{"compound": "Mg2ZnCdTe4", "space_group": "Pm", "system": "+1.2% biaxial strain in the (001) plane", "method": "DFT-r2SCAN", "unit cell dimension a [Å]": 7.509, "b-axis length [Å]": 4.565, "unit-cell parameter c [Å]": 7.758, "density [g/cm3]": 4.601, "average nearest-neighbor distance [Å]": 2.744, "shortest bond length from Cd to its first coordination sphere [Å]": 2.832}